First-principles data

Compound	Case	Method	Remark	Log10 of the rate of crossing the barrier in s⁻¹ (from the gas at 1 Torr, per free site, 25 °C)	Log10 of the rate of crossing the barrier in s⁻¹ (from the gas at 1 Torr, per free site, 250 °C)	Log10 of the rate of crossing the barrier in s⁻¹ (from the gas at 1 Torr, per free site, 600 °C)	Log10 of the rate constant of crossing the barrier in s⁻¹ (from the adsorbed state, 25 °C)	Log10 of the rate constant of crossing the barrier in s⁻¹ (from the adsorbed state, 250 °C)
Si(100)-(2×1), with one H on each dimer atom	etch step (*O)(*Si)(*SiH)SiH + HCl(g) → (*O)(*SiH)SiHCl + *SiH (HCl breaking the Si-Si back bond; O inserted in one of its back bonds), 1.18 nm² cell	transition-state theory on HSE06-D3(BJ)//r2SCAN+rVV10	r2SCAN+rVV10 missed its lab check on barriers	-21.2	-10.9	-5.3	-15.2	-3.7